Computed values

Q: What does rVV10 give for a substitutional Br impurity at the Te site (Br_Te) in cobalt(II) telluride (CoTe) (#129) (site fraction 1/16)?
A: The density of states within about 0.4 eV of the Fermi energy is 1.073 states/eV per atom.

Q: What does N12 give for a neutral S monovacancy (v_S) (next to 1 Mo and 2 V) in a sheet of MoVS4 (molybdenum vanadium sulfide) (periodic cell with 36 atoms)?
A: The density of states within about 0.4 eV of the Fermi energy is 0.436 states/eV per atom.

Q: What does vdW-DF3-opt1 give for a neutral W-on-Ti antisite defect (W_Ti) in W2TiMoS8 (tungsten titanium molybdenum sulfide) (#156) (periodic cell with 48 atoms)?
A: The density of states within about 0.4 eV of the Fermi energy is 0.177 states/eV per atom.

Q: What does r2SCAN+SOC give for Co4RuFeSc2C2 (#139)?
A: The density of states within about 0.4 eV of the Fermi energy is 0.502 states/eV per atom, the max. atomic spin moment ms is 1.854 μB and the maximum absolute site-resolved orbital moment m_orb is 0.050 μB.